Simulation summary

TaZrSe4, ultrathin sheet, biaxial in-plane strain ε = +3.2% by PW91 => density of states N(E) averaged over approximately EF ± 0.2 eV 0.469 states/eV per atom, total energy per atom referenced to zero strain 20.29 meV per atom, avg. in-plane σ2D (tension > 0) 2.414 N/m
orthorhombic Sn2Cu5Pd (Pmm2) by rSCAN => density of states N(E) averaged over approximately EF ± 0.2 eV 0.293 states/eV per atom
tetragonal Al4NiPtCo2 (P4/mmm) by revPBE => density of states N(E) averaged over approximately EF ± 0.2 eV 0.430 states/eV per atom
monoclinic Mo3W4 (C2/m), uniaxial [001] strain of -0.75% by PBEsol => density of states N(E) averaged over approximately EF ± 0.2 eV 0.534 states/eV per atom, total energy per atom referenced to zero strain 0.902 meV per atom, uniaxial stress (tension positive) -2.485 GPa
rhombohedral AlFeLa2O6 (R-3), uniaxial [0001] strain of -4.5% by PBE => density of states N(E) averaged over approximately EF ± 0.2 eV 0.266 states/eV per atom, spin polarisation of the electronic states near the Fermi level -1.45 %, highest spin moment of any atom 3.745 μB
monoclinic CoFe2MnB2 (Cm), -1.6% biaxial strain parallel to (001) by PBE => density of states N(E) averaged over approximately EF ± 0.2 eV 0.718 states/eV per atom, spin polarisation of the electronic states near the Fermi level -4.30 %, highest spin moment of any atom 1.795 μB, total energy per atom referenced to zero strain 7.104 meV per atom, mean in-plane normal stress in the tension-positive convention -8.303 GPa
rhombohedral Lu2AsBi (R-3m) by SCAN => density of states N(E) averaged over approximately EF ± 0.2 eV 0.165 states/eV per atom, average Fermi velocity 7.255 10⁵ m/s
PdPtAsI (P3m1) by PBEsol => density of states N(E) averaged over approximately EF ± 0.2 eV 0.508 states/eV per atom, average Fermi velocity 4.078 10⁵ m/s
tetragonal CdRe6GeC2 (P4/mmm) by PBE => density of states N(E) averaged over approximately EF ± 0.2 eV 0.914 states/eV per atom
monoclinic Sn2In2Au (C2/c), uniaxial [001] strain of +2.4% by r2SCAN => density of states N(E) averaged over approximately EF ± 0.2 eV 0.405 states/eV per atom, uniaxial stress (tension positive) 1.027 GPa
orthorhombic NiPtSi2 (Pmn2_1) by PBE => density of states N(E) averaged over approximately EF ± 0.2 eV 0.301 states/eV per atom
tetragonal ZnCd2Pt (P4/mmm), +2% [001] uniaxial strain, lateral dimensions fixed by PBEsol => density of states N(E) averaged over approximately EF ± 0.2 eV 0.349 states/eV per atom, average Fermi velocity 9.623 10⁵ m/s
MgCd (P3m1) by PBE (remark: doubtful: the k-mesh, or the interpolation on it, may be too coarse) => density of states N(E) averaged over approximately EF ± 0.2 eV 0.398 states/eV per atom
In4GaAsSb4 (R-3m), at 2 GPa by LAK (remark: doubtful) => density of states N(E) averaged over approximately EF ± 0.2 eV 0.557 states/eV per atom
rhombohedral CuNiRu2 (R-3m) by PBEsol => density of states N(E) averaged over approximately EF ± 0.2 eV 1.278 states/eV per atom, average Fermi velocity 3.159 10⁵ m/s, free-carrier plasma energy averaged over all directions 6.582 eV, in-plane Drude plasma frequency 7.385 eV, Drude plasma frequency for light polarized along c 4.571 eV, bulk resistivity × MFP, directional mean 5.364 10⁻¹⁶ Ω m²
cubic SnPb3O (Pm-3m) by r2SCAN (remark: doubtful) => density of states N(E) averaged over approximately EF ± 0.2 eV 0.196 states/eV per atom